First-principles data

Formula  Space group  Method  Result
MgHgS$_{2}$O$_{8}$  C2/m, monoclinic  HSE06  computed direct gap E$_{g}$^dir 4.80 eV; computed SOC-corrected band gap 4.59 eV; computed smallest direct gap including spin–orbit coupling (SOC) 4.81 eV
calcium gallium arsenide CaGa$_{2}$As$_{2}$  P2/m, monoclinic  HSE06  computed direct gap E$_{g}$^dir 1.05 eV; computed SOC-corrected band gap 1.05 eV
sodium lead fluoride NaPbF$_{5}$  C2/c, monoclinic  HSE06  computed direct gap E$_{g}$^dir 5.00 eV; computed SOC-corrected band gap 4.90 eV; computed smallest direct gap including spin–orbit coupling (SOC) 5.01 eV
Na4Be2SnSi6O18·2H2O  C2/c  HSE06  computed direct gap E$_{g}$^dir 6.15 eV; computed SOC-corrected band gap 6.15 eV; computed smallest direct gap including spin–orbit coupling (SOC) 6.15 eV